First-principles data

Compound & Space group & Functional & Formation energy [eV/atom] \\
\hline
rhombohedral Ni$_3$VSe$_3$S & R3m & DFT-r2SCAN & -0.58 \\
Hf2ZnN & Cmcm & DFT-r2SCAN & -1.09 \\
tetragonal K$_4$SiS$_4$ & P4$_2$/nmc & r2SCAN+rVV10 & -1.37 \\
tetragonal V$_4$CrMn$_3$ & P4/mmm & DFT-r2SCAN & -0.17 \\
tetragonal Ta$_2$FePdSn$_2$ & I$\bar{4}$2d & DFT-r2SCAN & -0.15 \\
orthorhombic V$_5$Ru & Cmmm & DFT-r2SCAN & -0.25 \\
tetragonal LaHfZrIr$_2$ & I$\bar{4}$m2 & DFT-r2SCAN & -0.88 \\
triclinic (H$_3$O)(HF)$_3$F & P$\bar{1}$ & r2SCAN+rVV10 & -1.54 \\
tetragonal Sc$_3$MgZn$_2$ & P4/mmm & DFT-r2SCAN & -0.28 \\
tetragonal SrCu$_4$Sn$_2$ & I4/mcm & DFT-r2SCAN & -0.23 \\
MgIrPdSn & F-43m & DFT-r2SCAN & -0.48 \\
MgCrB14 & Imma & DFT-r2SCAN & -0.10 \\
HfPd9Te2 & P4/mmm & DFT-r2SCAN & -0.41 \\
trigonal HgHfS$_2$ & P3m1 & r2SCAN+rVV10 & -1.30 \\
orthorhombic Rb$_2$MnBr$_2$Cl$_2$ & Immm & r2SCAN+U+rVV10 & -1.82 \\
monoclinic Ag$_2$ZnGa$_8$ & C2/m & DFT-r2SCAN & 0.09 \\